Computed values

Compound	Space group	Case	Method	Remark	Result
ZrNbV4	F-43m	-	PET-OMAD-S (machine-learned potential)	-	longitudinal speed of sound in a polycrystal 4.795 km/s; transverse speed of sound in a polycrystal 1.255 km/s; elastic Debye temperature 172.0 K
CaGa2Te4	Cccm	-	PET-OMat-S (machine-learned potential)	-	shear modulus (Hill average) 12.93 GPa; Young's modulus (Hill average) 32.74 GPa; highest zone-centre vibration of the computed cell 226.6 cm⁻¹; Poisson's ratio (Hill average) 0.266; longitudinal speed of sound in a polycrystal 2.828 km/s; transverse speed of sound in a polycrystal 1.597 km/s
InSbSeTe2	C2/m, no. 12	+3% uniaxial strain parallel to [010]	MACE-MPA-0+D3(BJ) (machine-learned potential)	without LO-TO splitting	highest zone-center phonon 165 cm-1
aluminum niobate	F-43m, no. 216	-	G0W0+BSE	-	binding energy of the lowest direct exciton 2.888 eV; energy of the lowest bright exciton 5.265 eV; refractive index at 589 nm with excitons 1.582
AlB2-type scandium diboride	-	biaxially strained by +1.6% in the (0001) plane	DFT (PBEsol)	-	lowest optical phonon at the zone centre (negative if imaginary) 416.6 cm⁻¹
Cd4SnS5	Imm2, no. 44	-	HSE06 hybrid DFT	-	density 4.481 g/cm³; mean distance to the nearest neighbour 2.569 Å; lattice constant a 4.177 Å; lattice constant b 21.77 Å; lattice constant c 5.939 Å; mean distance from the S site to its 4 nearest neighbours 2.604 Å
CsRbS	R-3m, no. 166	-	DFT (PBEsol)	without LO-TO splitting	highest zone-center phonon 171 cm-1
Pd2In	Fd-3m, no. 227	-	DFT-LDA	-	computed band gap 0.00 eV